1. tetragonal SnCoCa (space group No. 129): r2SCAN+rVV10 logarithmic volume derivative of the magnetic moment 0.66, bulk modulus 55.1 GPa
2. SrLa2Co3O9 (space group C2/c): r2SCAN+U logarithmic volume derivative of the magnetic moment 0.31, bulk modulus 155 GPa
3. monoclinic CrMn<sub>4</sub>Te<sub>8</sub> (space group No. 12): r2SCAN+rVV10 logarithmic volume derivative of the magnetic moment 0.46, bulk modulus 43.5 GPa
4. SrY5Mg6 (space group Immm): DFT (r2SCAN) logarithmic volume derivative of the magnetic moment 0.22, bulk modulus 39.3 GPa
5. Mg5FeO6 (space group C2/m): r2SCAN+U logarithmic volume derivative of the magnetic moment 0.00, bulk modulus 169 GPa
6. tetragonal ordered CoGa<sub>0.5</sub>Al<sub>0.5</sub> (space group No. 123): DFT (r2SCAN) logarithmic volume derivative of the magnetic moment 4.22, bulk modulus 174 GPa
7. hexagonal Ga<sub>3</sub>Sc<sub>10</sub>Te<sub>3</sub> (space group No. 189): DFT (r2SCAN) logarithmic volume derivative of the magnetic moment 0.81, bulk modulus 77.7 GPa
8. tetragonal Pt<sub>6</sub>NiTi (space group No. 123): DFT (r2SCAN) logarithmic volume derivative of the magnetic moment 1.85, bulk modulus 247 GPa
9. tetragonal Ga<sub>4</sub>Ti<sub>2</sub>Tm (space group No. 139): DFT (r2SCAN) (remark: 4f moments left out) logarithmic volume derivative of the magnetic moment 1.27, bulk modulus 103 GPa
10. CuMn4AlSe8 (space group F-43m): DFT (r2SCAN) logarithmic volume derivative of the magnetic moment 0.51, bulk modulus 71.0 GPa
11. Fe3Rh (space group P4/mmm): DFT (r2SCAN) logarithmic volume derivative of the magnetic moment 0.36, bulk modulus 201 GPa
12. hexagonal Bi<sub>3</sub>In<sub>3</sub>Y<sub>10</sub> (space group No. 189): DFT (r2SCAN) logarithmic volume derivative of the magnetic moment 2.52, bulk modulus 60.0 GPa
13. orthorhombic SnGaLa<sub>2</sub> (space group No. 38): DFT (r2SCAN) logarithmic volume derivative of the magnetic moment 0.07, bulk modulus 57.1 GPa
14. TiVO3 (space group R3c): r2SCAN+U logarithmic volume derivative of the magnetic moment 0.54, bulk modulus 195 GPa
15. trigonal RhCaAsO<sub>6</sub> (space group No. 163): DFT (r2SCAN) logarithmic volume derivative of the magnetic moment 0.04, bulk modulus 110 GPa
16. tetragonal MnMo<sub>8</sub> (space group No. 139): DFT (r2SCAN) logarithmic volume derivative of the magnetic moment 2.35, bulk modulus 239 GPa